First-principles data

* Σ9(221)[1-10] STGB in CsCl-type RuAl with Ti substituted for Ru, GB solute coverage = 1.25 atoms nm⁻²: DFT (r2SCAN) (remark: not checked against measurements) segregation energy relative to the equivalent site in bulk RuAl (negative if bound), most stable site -0.94 eV